First-principles data

[r2SCAN] ZrTiPd14 (P4/mmm): abs(C_Q) for Ti = 8.23 MHz, maximum titanium nuclear quadrupole resonance (NQR) frequency = 1.76 MHz